DFT results

## Hg8Zn3CoTe12 (space group P1), (110) surface
r2SCAN+rVV10 results
remark: may be polar
surface formation energy: 0.40 J/m²